Calculated properties

Cs2LiSiSe (P-42m) / DD-RSH-CAM / bandgap calculated with the DD-RSH-CAM functional 2.64 eV
CsBSe2 (R-3c) / DD-RSH-CAM / bandgap calculated with the DD-RSH-CAM functional 4.75 eV
Ba2SnB6O12 (R-3) / DD-RSH-CAM / bandgap calculated with the DD-RSH-CAM functional 5.96 eV
K2Pb2O3 (I213) / DD-RSH-CAM / bandgap calculated with the DD-RSH-CAM functional 3.01 eV